Simulation summary

formula  space group  case  theory  remark  result
lanthanum ruthenium silicide (La2RuSi)  R3m, No. 160  (11-20) facet, 4.2 Å film  DFT-r2SCAN  -  mean NN distance 2.583 angstrom; slab thickness between the outermost nuclei 2.792 angstrom; minimum distance between any two atoms 2.439 angstrom
Hf2CSn  R3m, No. 160  (11-20) facet, 9.9 Å film  DFT-HSE06  -  DOS near E_F (about ±0.2 eV) 0.426 states/eV per atom
Ba2AgSbO6  I4/m, No. 87  V_{Sb}⁰, 50-atom cell, from the pure elements  DFT (LDA)  doubtful: it includes the strain energy of another functional's geometry  ΔE_f 9.54 eV
vanadium boride (V3B4)  Immm, No. 71  (010) facet, 4.5 Å film  MACE-MPA-0 (machine-learned potential)  -  γ_surf 3.84 J/m2